According to TASK on r2SCAN geometries, InGaZnO$_4$ in the R3m structure with 25% W occupancy of the In positions (dopant density 3.1×10²¹ cm⁻³) (crystal with Ga and Zn in separate layers, periodic array of neutral dopants, at the undoped r2SCAN lattice, no spin-orbit coupling) (remark: the same calculation in HSE06 missed its lab check; dopant states pin the Fermi level, so the carrier count is an estimate) has a Moss–Burstein shift from rigid-band filling of the pure host to the same electron concentration of 0.360 eV, a m*$_{opt}$ (undoped host, rigid bands, same electron concentration) of 0.318 m₀ and an unscreened Drude plasma frequency of the pure host with equivalent rigid-band electron doping of 0.816 eV.